* cubic Mg4Se3O in Pm-3m, #221: DFT (r2SCAN) (remark: doubtful: the cell and its end members may not have kept one structure) energy of mixing from MgO and MgSe in the Fm-3m structure 369.2 meV/atom